Calculations on a hydrogen interstitial defect next to germanium incorporated on the yttrium sublattice in bixbyite Y₂O₃ (charge 0, on the Y site with 6 O at 2.28 Å, atom: Ge with 3 O at 1.89 to 2.00 Å, part of the defect) with r2SCAN yield a Ge Bader charge q (ground state) of 1.32 e.
With PBEsol on r2SCAN geometries, we obtain for vacancy-mediated sodium diffusion in cubic TiC (space group Fm3̄m) (occupying the Ti lattice site, associated with a missing Ti atom) (remark: not checked against measurements; a lower path may be missing; activation energies built on it missed their lab check) a 3D migration barrier of 4.84 eV and a highest transition-state energy among the impurity hops, referenced to the ground-state impurity–vacancy complex of 4.84 eV.